| Crystal | Symmetry | System | observed | Theory | Remark | Result |
|---|---|---|---|---|---|---|
| tetragonal AgCuSn | I4/mmm | (0 0 1) slab, 6.4-Å-thick slab | - | LDA | doubtful: the k-mesh, or the interpolation on it, may be too coarse | work function 4.4 eV |
| rhombohedral HgZnSeTe | R3m | - | - | PBE+D3 | doubtful: it includes the strain energy of another functional's geometry | E_form -0.3 eV atom⁻¹ |
| Co | - | (001) slab, around 12 angstroms thick, outermost cobalt swapped out for nickel | - | PBE | - | work function 4.8 eV |
| rhombohedral SnPS3 | R-3 | two-dimensional structure, 2 layers thick | - | HSE06@PBE | - | calculated band gap 2.2 eV |
| CuPt-ordered In0.5Ga0.5P | R3m | - | band gap = 1.8 eV (spontaneously ordered sample, approximate value) | GLLB-SC | - | calculated min. direct gap 1.485 eV |
| WSeTe | - | two-dimensional structure | - | PBE | - | a 3.437 angstrom; distance between the outermost atomic planes 3.497 angstrom |
| trigonal Zr3CN2 | P-3m1 | - | - | PET-OMat-S (machine-learned potential) | - | E_form -1.6 eV atom⁻¹ |
| LiCrF4 | P2/m | - | - | HSEsol | - | net spin moment 0.5 μ_B/atom |
| monoclinic ZrWGa6 | C2/m | Ge replacing Ga (next to 8 Ga, 3 W and 1 Zr), 5.56% Ge doping | - | PBE | - | a 9.592 angstrom; lattice parameter b 3.930 angstrom; c-axis lattice parameter 7.631 angstrom; average distance from the dopant site to its 12 nearest neighbors 2.855 angstrom; relative change in volume per atom 0.482 % |
| tetragonal MgCdGe2P4 | I-4 | - | - | HSE06@PBE | - | calculated band gap 2.1 eV |
| orthorhombic Ca2PbO4 | Pbam | (0 1 0) slab, 4.9-Å-thick slab | - | r2SCAN | - | surface energy 1.3 J m-2 |
| ordered InSe0.75S0.25 | - | two-dimensional structure | - | PBE0@PBE | doubtful | E_vac − E_VBM 6.8 eV |
| hexagonal PtCu | P-6m2 | - | - | PBE | - | E_form -0.1 eV atom⁻¹ |
| ZrNbB4 | Immm | - | - | r2SCAN | doubtful: it includes the strain energy of another functional's geometry | E_form -0.9 eV atom⁻¹ |
| monoclinic Cd2Zn4S3Te3 | Cm | neutral Cd vacancy (next to 2 S and 2 Te), supercell size: 36 atoms | - | r2SCAN | - | mean radial shift ⟨Δr⟩ of the defect's first neighbours (negative if inward) -0.372 angstrom; maximum host-atom displacement 0.984 angstrom |
| rhombohedral Zr2CSe | R-3m | - | - | PET-MAD-S 1.6 (machine-learned potential) | - | elastic tensor component C44 105.1 GPa; Poisson's ratio from the Hill-averaged bulk and shear moduli 0.220; longitudinal acoustic velocity (polycrystalline average) 6.352 km/s; transverse wave speed cT in a polycrystalline solid 3.806 km/s; Debye temperature from elastic constants 491.9 K |